Calculated properties

| compound | system | theory | Cu–N separation for the bond that undergoes scission in the reaction [angstrom] | Mayer bond order (MBO) of the Cu–N bond cleaved during the reaction | H–I separation for the bond that undergoes scission in the reaction [angstrom] | Mayer bond order (MBO) of the H–I bond cleaved during the reaction | Cu–I separation for the bond created by the reaction [angstrom] | Cu–I Mayer BO (bond made in the reaction) |
|---|---|---|---|---|---|---|---|---|
| product complex of the gas-phase protolysis Cu(dmap)2 + HI → Cu(dmap)I + Hdmap | doublet; Hdmap: 1-dimethylamino-2-propanol, dmap: 1-dimethylamino-2-propoxide | ωB97X-D3(BJ) | 2.10 | 0.49 | 2.65 | 0.09 | 2.61 | 0.77 |